When interstitial H near the interface of amorphous Al2O3 on amorphous In3GaZn2O8 (0.5 Å into the amorphous Al2O3 from interface 2, bonded to 1 O at charge +1, bonded to 1 In + 1 Zn at charge -1) is calculated with r2SCAN meta-GGA (remark: one site in one model; one charge is only metastable; its depth differs with its charge; the same calculation in HSE06 missed its lab check), the (+1/0) charge transition level above the a-In3GaZn2O8 VBM is 4.73 eV and the (+1/-1) charge transition level above the a-In3GaZn2O8 VBM is 2.58 eV.
When an O vacancy near the interface of amorphous HfO2 on amorphous In3GaZn2O8 (6.4 Å into the amorphous In3GaZn2O8 from interface 1) is calculated with HISS (remark: one site in one model; a metastable level in HSE06; the glass itself may hold the carrier; the same calculation in HSE06 missed its lab check), the (+1/0) charge transition level above the a-In3GaZn2O8 VBM is 2.44 eV.